## Mg3 O5 Zn2 (No. 12), ε_biax = -1.5% in the (010) plane
MACE-MPA-0 (machine-learned potential) results
cell volume per atom: 9.7 A^3/atom

## Nb3 O8 W1 (No. 221)
r2SCAN-L results
cell volume per atom: 10.2 A^3/atom